Q: What does detailed balance with unit sticking on RPBE//rev-vdW-DF2 give for adsorbed CH3NHCCH on θ-CuAl2(101) with mixed Al/Cu termination (remark: the same calculation in rev-vdW-DF2 missed its lab check on binding energies)?
A: The log10 of the desorption rate constant in s⁻¹ (200 °C) is -0.4, the log10 of the desorption rate constant in s⁻¹ (300 °C) is 2.9 and the log10 of the desorption rate constant in s⁻¹ (400 °C) is 5.2.